DFT results

According to r2SCAN+U, FeZrO4 (I41/a) has a total magnetic moment per atom of 0.00 Bohr magnetons per atom.
At the r²SCAN level, chalcopyrite zinc germanium diarsenide shows a total magnetic moment per atom of 0.00 Bohr magnetons per atom.
At the r2SCAN+rVV10 level, Cu4CrSe5 (P-3m1, no. 164) (remark: the magnetic order is undecided) shows a total magnetic moment per atom of 0.29 Bohr magnetons per atom.
According to r2SCAN+U, AlV2O4 (P4122, no. 91) has a total magnetic moment per atom of 0.00 Bohr magnetons per atom.
At the r2SCAN+rVV10 level, MnZr3N5 (P21/c, no. 14) shows a total magnetic moment per atom of 0.00 Bohr magnetons per atom.
According to r²SCAN, Ti2Mn2FeSn (P-3m1) has a total magnetic moment per atom of 0.95 Bohr magnetons per atom.
According to r²SCAN, Mg7Mn4AlH24 (P-42m, no. 111) has a total magnetic moment per atom of 0.00 Bohr magnetons per atom.
At the r²SCAN level, NaSbN2 (I-42d, no. 122) shows a total magnetic moment per atom of 0.00 Bohr magnetons per atom.
According to r2SCAN+U, CuFeTaO4F2 (Pna21) has a total magnetic moment per atom of 0.00 Bohr magnetons per atom.
At the r2SCAN+U level, BaTi2O4 (P4/mmm, no. 123) shows a total magnetic moment per atom of 0.00 Bohr magnetons per atom.
At the r²SCAN level, Fe3Al5 (P4/mmm) shows a total magnetic moment per atom of 0.00 Bohr magnetons per atom.
At the r²SCAN level, BeB2 (Cmcm) shows a total magnetic moment per atom of 0.00 Bohr magnetons per atom.
At the r²SCAN level, MnFe2Pd (Immm, no. 71) shows a total magnetic moment per atom of 2.51 Bohr magnetons per atom.
At the r²SCAN level, ZnGaN2 (R3m) shows a total magnetic moment per atom of 0.00 Bohr magnetons per atom.
At the r²SCAN level, Ba2Sc2Se5 (Pnna, no. 52) shows a total magnetic moment per atom of 0.00 Bohr magnetons per atom.
At the r2SCAN+U+rVV10 level, Co2HfSnO6 (P21/c, no. 14) shows a total magnetic moment per atom of 0.00 Bohr magnetons per atom.
At the r2SCAN+rVV10 level, Ru2P2Se (Cmc21) shows a total magnetic moment per atom of 0.00 Bohr magnetons per atom.
At the r²SCAN level, CoIr (P63/mmc, no. 194) shows a total magnetic moment per atom of 1.33 Bohr magnetons per atom.
According to r²SCAN, Nb8C (P4/mmm, no. 123) has a total magnetic moment per atom of 0.00 Bohr magnetons per atom.
At the r2SCAN+rVV10 level, Cu2MgSiTe4 (Pnma, no. 62) shows a total magnetic moment per atom of 0.00 Bohr magnetons per atom.
At the r²SCAN level, Fe2Rh3Be4Si (P4/mmm) shows a total magnetic moment per atom of 0.00 Bohr magnetons per atom.
At the r2SCAN+rVV10 level, Al(NO3)2F (R-3, no. 148) shows a total magnetic moment per atom of 0.00 Bohr magnetons per atom.
At the r²SCAN level, TlAuSe (Cmcm, no. 63) shows a total magnetic moment per atom of 0.00 Bohr magnetons per atom.
According to r2SCAN+rVV10, PNO5 (Pmna, no. 53) has a total magnetic moment per atom of 0.00 Bohr magnetons per atom.